First-principles data

[rev-vdW-DF2] TaP [#187]: formation energy from the elements = -0.96 eV per atom
[LAK] KO3Br [#160]: formation energy from the elements = -0.80 eV per atom; vs experiment: formation enthalpy -0.7466 eV/atom (298 K)
[AM05] Sc2GaN3 [#71] (remark: doubtful: it includes the strain energy of another functional's geometry): formation energy from the elements = -1.29 eV per atom
[PET-OMat-S (machine-learned potential)] PdSe [#194]: formation energy from the elements = -0.26 eV per atom
[DFT-LDA] MAX-phase Ti2CGe: formation energy from the elements = -0.92 eV per atom
[DFT (PBEsol)] CaZn2Sb2 [P-3m1]: formation energy from the elements = -0.44 eV per atom
[RPBE] Ca2MoWO8 [#82] (remark: doubtful: it includes the strain energy of another functional's geometry): formation energy from the elements = -2.53 eV per atom
[PET-OMAD-S (machine-learned potential)] PbGeSeTe [#160]: formation energy from the elements = -0.29 eV per atom
[DFT (PBEsol)] CaGaC [P4/nmm]: formation energy from the elements = 0.34 eV per atom
[DFT-LDA] Ga3PSb2 [#44]: formation energy from the elements = -0.19 eV per atom
[DFT (PBE)] CsS2 [#139] (remark: doubtful: it includes the strain energy of another functional's geometry): formation energy from the elements = -0.55 eV per atom
[r2SCAN meta-GGA] SrSn2Si2 [#164]: formation energy from the elements = -0.11 eV per atom
[DFT (PBEsol)] VTaSi2 [#187]: formation energy from the elements = 0.32 eV per atom
[DFT (PBE)] PtCuAl4 [#97] (remark: doubtful: it includes the strain energy of another functional's geometry): formation energy from the elements = -0.45 eV per atom
[PET-OMAD-S (machine-learned potential)] HgZn2S3 [P3m1]: formation energy from the elements = -0.59 eV per atom
[PET-OMat-S (machine-learned potential)] WMoCSi [#25]: formation energy from the elements = 0.00 eV per atom